First-principles data

compound; symmetry; functional; N_3d(E_F) of Sc in states/(eV·Sc atom); N_3d(E_F) of Ni in states/(eV·Ni atom)
Mg1 Ni2 Sc2; #127; r2SCAN meta-GGA; 1.10; 0.37